Q: What does B3LYP-D4/C-PCM with no outer waters give for aqueous [In(C9H6NO)(H2O)4]²⁺ (octahedral, singlet, ligand bound by 1 phenolic O and 1 ring N; ligand, in any protonation state: 8-hydroxyquinolinate) (remark: a structure keeps a stray imaginary mode)?
A: The bond length from In to the ligand's phenolic O is 2.119 Å, the d(In–N_ring) is 2.206 Å, the shortest In–O(aqua) bond length is 2.217 Å and the longest In–O(aqua) distance is 2.251 Å.